Calculations on substitutional Sn on the Pb site in galena (lead sulfide) (1 out of 16) with LAK (remark: doubtful: it includes the strain energy of another functional's geometry) yield a substitution energy E_sub of 0.9 eV.
Calculations on a (001)-oriented surface of cristobalite silica in P4_12_12 (8.5 Å thick film) with LDA yield a surface energy σ of 2.3 J m⁻². Experiment gives SiO2 (phase not stated) a mean surface energy of 0.287 J/m².
With GGA-PBE, we obtain for a neutral K vacancy defect (next to 2 Cl and 4 I) in K4I3Cl in Pm-3m (32-atom simulation cell) (remark: doubtful: the moment doesn't fit the electron count, so bands are partly filled on this k-mesh) a net spin magnetisation per cell of 0.631 Bohr magnetons and a maximum local spin moment of 0.053 Bohr magnetons.
With r2SCAN+rVV10, we obtain for a neutral F interstitial defect in rhodochrosite (manganese carbonate) in R-3c (40-atom supercell, elemental reference states) (remark: doubtful: it includes the strain energy of another functional's geometry) an energy of formation of -0.9 eV.
Calculations on a (001) film of HZO (HfZrO4) (~8 Å thick ({101} of the parent tetragonal lattice), outermost O replaced by Se) with GGA-PBEsol yield an IP of 6.5 eV.
Calculations on a (001)-oriented surface of Ruddlesden-Popper barium orthoplumbate (13.3 Å thick film) with PET-OMAD-S (machine-learned potential) yield a surface energy σ of 0.6 J m⁻².
Calculations on Hg substituting for Al (6-fold site) in Ga2Al2SiO8 in Cm (1 in 4) with GGA-PBE yield a unit cell dimension a of 13.73 Å, a b-axis length of 2.954 Å, a lattice parameter c of 9.788 Å, a mean dopant–neighbour distance over the 6 closest atoms of 2.323 Å and a lattice volume change on a per-atom basis of 11.34 %.
Calculations on InGa5As2P4 in P1 with PET-OMAD-S (machine-learned potential) yield a polycrystalline longitudinal sound velocity of 5.096 km/s, an isotropic aggregate VS of 2.873 km/s and a Debye temperature ΘD from the average sound velocity of 340.8 K.
With LDA, we obtain for substitutional Mn on the Cr site in CrWSi4 in C2/m (1 out of 6) a D(E) averaged from about 0.4 eV below to about 0.4 eV above EF of 0.211 states/eV per atom, a net spin magnetisation per cell of 0.002 Bohr magnetons and a maximum local spin moment of 0.001 Bohr magnetons.
With r²SCAN, we obtain for a neutral Sc-on-Ni antisite in half-Heusler NiScSb (24-atom supercell, elemental reference states) an energy of formation of 4.6 eV.
With GGA-PBEsol, we obtain for a (11-20)-oriented surface of AlScMgO4 in R3m (8.1 Å thick film) an electron affinity χ of 2.0 eV.
With LDA, we obtain for ZrHf3N4 in Cm a D(E) averaged from about 0.4 eV below to about 0.4 eV above EF of 0.249 states/eV per atom.
With PBE+D3(BJ), we obtain for a (11-20)-oriented surface of SnZnAsSb in R3m (10.6 Å thick film) (remark: doubtful: it includes the strain energy of another functional's geometry) a surface energy σ of 0.7 J m⁻².
With LDA, we obtain for a (001) film of Al2Ti (t ≈ 12 Å, outermost Al atoms replaced with Si) a work function φ of 4.1 eV.
Calculations on a neutral S vacancy defect (site 4 of 4) in MoW3S4Te4 in Pm (24-atom supercell, elemental reference states) with GGA-PBE (remark: doubtful: it includes the strain energy of another functional's geometry) yield an energy of formation of 3.2 eV.
With MACE-MPA-0 (machine-learned potential), we obtain for a (11-20)-oriented surface of AlIn2PAs2 in P3m1 (6.3 Å thick film) a surface energy σ of 0.5 J m⁻².